Calculated properties

Formula	Symmetry	Case	Method	Result
Hf2Y	R-3m	on the lattice of Lu2Y	PBEsol	mean distance to the nearest neighbour 3.218 Å; mean distance from the Hf site to its 12 nearest neighbours 3.397 Å
Ag2Cu2PBr	P4mm	on the lattice of Ag2Cu2PCl	LDA	mean distance to the nearest neighbour 2.415 Å; mean distance from the Br site to its first shell of neighbours 2.482 Å
rhombohedral ordered AlP0.5As0.5	R3m	(0001)-plane biaxial strain: +3%, cell clamped out of plane	PBEsol	mean distance to the nearest neighbour 2.431 Å; shortest distance from P to its first shell of neighbours 2.394 Å; longest distance from P to its first shell of neighbours 2.455 Å
SiC	P3m1	+1.5% biaxial strain in the (0001) plane, other dimensions held	PBE	mean distance to the nearest neighbour 1.907 Å; shortest distance from Si to its first shell of neighbours 1.905 Å; longest distance from Si to its first shell of neighbours 1.919 Å
trigonal ordered Sn0.375Si0.625	P3m1	in the Ge3Si5 lattice	r2SCAN	mean distance to the nearest neighbour 2.342 Å; mean distance from the Sn site to its 4 nearest neighbours 2.428 Å
rhombohedral In2NP	R3m	in the In2NAs lattice	PBE	mean distance to the nearest neighbour 2.338 Å; mean distance from the P site to its 4 nearest neighbours 2.563 Å
cubic Sc4CdZnO8	F-43m	in the ZnCdIn4O8 lattice	r2SCAN	mean distance to the nearest neighbour 2.135 Å; mean distance from the Sc site to its 6 nearest neighbours 2.159 Å
orthorhombic NbLuO4	Cmmm	in the LaNbO4 lattice	PBEsol	mean distance to the nearest neighbour 2.086 Å; mean distance from the Lu site to its 6 nearest neighbours 2.319 Å